DFT results

- BeCd2ZnSe4 in R3m, rhombohedral: PET-MAD-S 1.6 (machine-learned potential) volume 24.2 Å³/atom